| Crystal | Space group | Theory | E_f [eV per atom] |
|---|---|---|---|
| Sr16Ni15PdO48 | Cm | r2SCAN+U | -1.86 |
| hexagonal Al3CTa5 | No. 193 | LDA | -0.36 |
| monoclinic Ge4(CO3)Cl6·H2O | No. 11 | r2SCAN+rVV10 | -1.05 |
| cubic B6O12SeZn4 | No. 217 | r2SCAN+rVV10 | -2.28 |
| CGaTi2 MAX phase | No. 194 | PBEsol | -0.82 |
| hexagonal AlCa3Na3Sb4 | No. 186 | r2SCAN+rVV10 | -0.87 |
| triclinic CuO6Y3 | No. 2 | r2SCAN | -3.07 |
| monoclinic Ca2OsSi2 | No. 12 | r2SCAN | -0.55 |